{"formula": "uncovered TiN(100) substrate", "case": "one impact of a neutral 25 eV Xe atom, normal incidence, on a line 1.08 Å from N at the top and 1.12 Å from Ti 0.2 Å below the top, slab at 0 K, depth measured down from the highest host atom, negative above it", "xc": "r²SCAN molecular dynamics", "remark": "one trajectory, not a mean", "net potential-energy increase ΔEp after 1.3 fs [eV]": -0.05, "net potential-energy increase ΔEp after 11.6 fs [eV]": -0.07, "net potential-energy increase ΔEp after 22.3 fs [eV]": 0.05, "net potential-energy increase ΔEp after 33.1 fs [eV]": 0.99, "net potential-energy increase ΔEp after 44.4 fs [eV]": 5.08, "net potential-energy increase ΔEp after 55 fs [eV]": 11.06}
{"formula": "amorphous SiO₂ with surface densities of 2.1 OSi(CH3)3 per nm² and 2.1 OH per nm²", "case": "recoil ejection of OH from the surface, 8.33 eV center-of-mass recoil of OH along the outward normal, with its O atom 4.09 Å below the highest atom and 1 O-Si bond to the substrate, cell area 1.45 nm², T = 0 K, one trajectory", "xc": "r²SCAN molecular dynamics", "remark": "may be off, as the trajectory didn't conserve energy well; a learned potential made the glass", "net potential-energy increase ΔEp after 5.64 fs [eV]": 1.05, "net potential-energy increase ΔEp after 11.57 fs [eV]": 2.68, "net potential-energy increase ΔEp after 19 fs [eV]": 4.23, "net potential-energy increase ΔEp after 27.68 fs [eV]": 5.38, "net potential-energy increase ΔEp after 42.63 fs [eV]": 6.13, "net potential-energy increase ΔEp after 68.13 fs [eV]": 7.25}
{"formula": "surface obtained by adding 7.2 N atoms per nm² to bare Mo(110)", "case": "recoil ejection of MoN from the surface, outward-normal kick to the whole MoN group incl. shared ligands, 10 Mo-Mo, 1 Mo-N and 2 N-Mo bonds to the surface, Mo 1.01 Å below the highest atom, 0.84 nm² cell, 0 K, single trajectory at 16.71 eV recoil", "xc": "r²SCAN molecular dynamics", "net potential-energy increase ΔEp after 9.68 fs [eV]": 1.58, "net potential-energy increase ΔEp after 20.18 fs [eV]": 3.35, "net potential-energy increase ΔEp after 31.38 fs [eV]": 5.10, "net potential-energy increase ΔEp after 45.46 fs [eV]": 6.29, "net potential-energy increase ΔEp after 60.74 fs [eV]": 7.10, "net potential-energy increase ΔEp after 76.95 fs [eV]": 7.73}
{"formula": "monolayer of MoS2, then modified (S replaced by 2 O: 8.6 per nm²)", "case": "recoil ejection of MoO from the surface, kick along the outward normal to the group MoO as a whole with ligands that it shared with its neighbours, which has 3 Mo-S, 3 Mo-O and 1 O-Mo bonds to the surface and whose Mo lies 3.35 Å below the highest atom, 1.40 nm² cell at 0 K, one trajectory after a recoil of 11.96 eV", "xc": "r²SCAN molecular dynamics", "net potential-energy increase ΔEp after 13.24 fs [eV]": 2.04, "net potential-energy increase ΔEp after 24.29 fs [eV]": 3.24, "net potential-energy increase ΔEp after 39.13 fs [eV]": 4.19, "net potential-energy increase ΔEp after 55.26 fs [eV]": 5.19, "net potential-energy increase ΔEp after 71.91 fs [eV]": 6.27, "net potential-energy increase ΔEp after 95.89 fs [eV]": 7.87}
{"formula": "surface obtained by adding 1.5 S atoms per nm² to bare Cu(111)", "case": "recoil ejection of S from the surface, outermost S atom with 3 S-Cu bonds to the surface, 5.005 eV recoil along the outward surface normal, 0.66 nm² cell, 0 K, single trajectory", "xc": "r²SCAN molecular dynamics", "net potential-energy increase ΔEp after 9.82 fs [eV]": 1.05, "net potential-energy increase ΔEp after 22.25 fs [eV]": 2.71, "net potential-energy increase ΔEp after 39.49 fs [eV]": 3.65, "net potential-energy increase ΔEp after 63.18 fs [eV]": 4.29, "net potential-energy increase ΔEp after 92.91 fs [eV]": 4.66}
{"formula": "GaAs(100)-(2×2), ending in As-S pairs", "case": "recoil ejection of AsS from the surface, kick along the outward normal to the group AsS as a whole with ligands that it shared with its neighbours, which has 2 As-Ga and 2 S-Ga bonds to the surface and whose As is outermost, 1.28 nm² cell at 0 K, one trajectory after a recoil of 7.787 eV", "xc": "r²SCAN molecular dynamics", "net potential-energy increase ΔEp after 15.08 fs [eV]": 1.18, "net potential-energy increase ΔEp after 31.75 fs [eV]": 3.24, "net potential-energy increase ΔEp after 52.81 fs [eV]": 4.76, "net potential-energy increase ΔEp after 78.18 fs [eV]": 5.66, "net potential-energy increase ΔEp after 112.15 fs [eV]": 5.87, "net potential-energy increase ΔEp after 150.37 fs [eV]": 5.66}
{"formula": "Si(110), with one H on each top Si atom, then modified (added HCl: 3.2 per nm²)", "case": "recoil ejection of H from the surface, kick along the outward normal to the H atom, which has 1 H-Si bond to the surface and lies 0.97 Å below the highest atom, 1.25 nm² cell at 0 K, one trajectory after a recoil of 4.168 eV", "xc": "r²SCAN molecular dynamics", "net potential-energy increase ΔEp after 1.95 fs [eV]": 0.56, "net potential-energy increase ΔEp after 4.18 fs [eV]": 1.85, "net potential-energy increase ΔEp after 7.2 fs [eV]": 3.03, "net potential-energy increase ΔEp after 11.71 fs [eV]": 3.52, "net potential-energy increase ΔEp after 19.15 fs [eV]": 3.71, "net potential-energy increase ΔEp after 29.19 fs [eV]": 3.80}
{"formula": "m-HfO₂(-111), bare before treatment, with S on O sites at 5.3 nm⁻²", "case": "recoil ejection of HfS3 from the surface, one trajectory at a recoil energy of 17.5 eV, collective outward-normal kick to HfS₃ including bridging ligands, 3 Hf-O and 5 S-Hf surface bonds, Hf 1.44 Å below the highest atom, 1.31 nm² cell, 0 K", "xc": "r²SCAN molecular dynamics", "net potential-energy increase ΔEp after 15.54 fs [eV]": 2.54, "net potential-energy increase ΔEp after 34.06 fs [eV]": 5.48, "net potential-energy increase ΔEp after 53.74 fs [eV]": 6.81, "net potential-energy increase ΔEp after 77.72 fs [eV]": 8.08, "net potential-energy increase ΔEp after 107.72 fs [eV]": 9.45, "net potential-energy increase ΔEp after 137.72 fs [eV]": 10.87}
{"formula": "amorphous InGaZnO₄ loaded with 6.0 nm⁻² HCl, starting from the bare surface", "case": "recoil ejection of Cl from the surface, 5.093 eV Cl recoil perpendicular to and away from the surface, site 0.59 Å below the outermost atom, 1 Cl–Zn surface bond, cell area 1.16 nm², 0 K, one run", "xc": "r²SCAN molecular dynamics", "remark": "a learned potential made the glass", "net potential-energy increase ΔEp after 10.3 fs [eV]": 0.45, "net potential-energy increase ΔEp after 20.8 fs [eV]": 1.24, "net potential-energy increase ΔEp after 32.8 fs [eV]": 2.06, "net potential-energy increase ΔEp after 46.3 fs [eV]": 2.73, "net potential-energy increase ΔEp after 62.8 fs [eV]": 3.25, "net potential-energy increase ΔEp after 80.8 fs [eV]": 3.53}
{"formula": "bare C54-TiSi2(001)", "case": "recoil ejection of Si from the surface, kick along the outward normal to the Si atom, which has 4 Si-Ti and 3 Si-Si bonds to the surface and is outermost, 1.57 nm² cell at 0 K, one trajectory after a recoil of 5.949 eV", "xc": "r²SCAN molecular dynamics", "net potential-energy increase ΔEp after 8.43 fs [eV]": 0.43, "net potential-energy increase ΔEp after 17.45 fs [eV]": 1.10, "net potential-energy increase ΔEp after 25.5 fs [eV]": 1.72, "net potential-energy increase ΔEp after 36.18 fs [eV]": 2.71, "net potential-energy increase ΔEp after 48.9 fs [eV]": 3.71, "net potential-energy increase ΔEp after 64.62 fs [eV]": 4.42}
{"formula": "(001) surface of monoclinic ZrO₂, bare and reconstructed", "case": "recoil ejection of Zr from the surface, single trajectory, Zr bonded to 5 O atoms of the slab and 0.92 Å lower than the highest atom, given 12.57 eV of kinetic energy along the outward normal, 1.07 nm² supercell, T = 0 K", "xc": "r²SCAN molecular dynamics", "remark": "may be off, as the trajectory didn't conserve energy well", "net potential-energy increase ΔEp after 10.17 fs [eV]": 1.52, "net potential-energy increase ΔEp after 22.06 fs [eV]": 3.28, "net potential-energy increase ΔEp after 35.79 fs [eV]": 4.81, "net potential-energy increase ΔEp after 48.92 fs [eV]": 6.42, "net potential-energy increase ΔEp after 66.3 fs [eV]": 7.71, "net potential-energy increase ΔEp after 86.32 fs [eV]": 8.54}
{"formula": "β-Si₃N₄(10-10) (bare, then 2 N exchanged for 3 O, 0.8/nm²)", "case": "recoil ejection of SiO from the surface, one trajectory at a recoil energy of 14.74 eV, collective outward-normal kick to SiO including bridging ligands, 3 Si-N and 1 O-Si surface bonds, Si 1.21 Å below the highest atom, 1.32 nm² cell, 0 K", "xc": "r²SCAN molecular dynamics", "net potential-energy increase ΔEp after 6.9 fs [eV]": 2.81, "net potential-energy increase ΔEp after 15.03 fs [eV]": 6.53, "net potential-energy increase ΔEp after 25.76 fs [eV]": 8.23, "net potential-energy increase ΔEp after 41.68 fs [eV]": 9.77, "net potential-energy increase ΔEp after 62.26 fs [eV]": 11.86, "net potential-energy increase ΔEp after 84.2 fs [eV]": 11.27}